{"formula": "beta-germanium nitride(0001) surface", "case": "thickness t = 4.7 Å", "xc": "HSE06@PBE", "computed band gap Eg [eV]": 1.4}
{"formula": "B1 lead telluride(001) surface", "case": "thickness t = 12.9 Å", "xc": "HSE06@PBE", "computed band gap Eg [eV]": 1.4, "measured": "bulk PbTe (cubic, Fm-3m): band gap = 0.31 eV (298 K)"}
{"formula": "HfTiSiGeTe₈", "case": "freestanding sheet", "xc": "PBEsol0", "computed band gap Eg [eV]": 1.8}
{"formula": "Ge₂SiC(112̄0) surface", "sg": "P3m1, trigonal", "case": "thickness t = 7.2 Å", "xc": "DFT (PBE)", "computed band gap Eg [eV]": 0.2}